DFT results

- C6H2B2Cl2Se4 (space group P-1), -3% biaxial strain in the (001) plane, other dimensions held: rVV10 calculated minimum direct energy gap 2.644 eV
- rhombohedral Sc₆TeO₁₂ (space group R-3), under an applied pressure of 12 GPa: HSE06 (remark: doubtful: two programs disagree under PBEsol) imaginary refractive index (193 nm) 0.072